Calculated properties

r2SCAN meta-GGA gives CsHf(OH)5 (P-1) a density of 4.58 g/cm³, an energy above competing phases of 35 meV/atom and a cohesive energy of 4.58 eV/atom.

r²SCAN, averaged at 300 K predicts that Na2BiSbS4 (Ccc2) has a mean hole mass of 0.46 mₑ.